First-principles data

hybrid DFT (HSE06) run on MnFe8Co3Pd4 [P4mm] (remark: doubtful) finished: volume = 13 A^3/atom
vdW-DF-cx run on CdLa₂MnO₆ [R3̄], on the lattice of MgLa2MnO6 finished: maximum atom-resolved spin moment = 2.496 Bohr magnetons
HSE06+D3(BJ) run on C₂₄H₁₂F₆ [P1̄] finished: calculated minimum direct band gap = 2.431 eV
TASK run on palmierite-type Ba₃Nb₂O₈ [R3̄m] (remark: doubtful) finished: CBM effective mass = 1.55 m_0
DFT (r2SCAN) run on HfTi₂Cr₂N₅ [R3m], on the lattice of HfTi2Mo2N5 (remark: doubtful) finished: electronic DOS in a window of about ±0.2 eV centered on the Fermi energy = 0.301 states/eV per atom, spin polarization near EF = -26.60 %, maximum atom-resolved spin moment = 2.502 Bohr magnetons
hybrid DFT (HSE06) run on BaIrSiO6 [P312], +2.25% shear strain between [0001] and [11-20] finished: maximum atom-resolved spin moment = 1.582 Bohr magnetons
DFT (r2SCAN) run on U₃As₄ [I4̄3d] finished: total magnetic moment per atom = 0.9 μB per atom [measured: saturation moment per atom 0.733 μB (Th3P4 type)]
r²SCAN+SOC run on SrCu2GeSb2 [P-3m1], +2% biaxial strain in the (0001) plane, other dimensions held finished: electronic DOS in a window of about ±0.2 eV centered on the Fermi energy = 0.116 states/eV per atom, strain-induced change in total energy = 8.532 meV atom⁻¹, mean in-plane normal stress in the tension-positive convention = 2.814 GPa
HSE06+D3 run on C6H7NO3 [P21/m] finished: calculated minimum direct band gap = 4.764 eV
PET-OMat-S (machine-learned potential) run on MnAuNiAl [Pmmm] (remark: not the ground state; without LO-TO splitting) finished: highest Γ-point phonon frequency = 308 cm^-1
DFT (LDA) run on CuCo2Sn2 [Pmma] finished: electronic DOS in a window of about ±0.2 eV centered on the Fermi energy = 0.798 states/eV per atom, maximum atom-resolved spin moment = 0.001 Bohr magnetons
PET-OMAD-S (machine-learned potential) run on Na₄Si₃Ge [Pmm2], -1% biaxial strain in the (010) plane finished: strain-induced change in total energy = 1.292 meV atom⁻¹, mean in-plane normal stress in the tension-positive convention = -0.909 GPa